Computed values

Ag5Au4Sn(201) surface (P-1, no. 2) by r2SCAN meta-GGA → work function 4.67 eV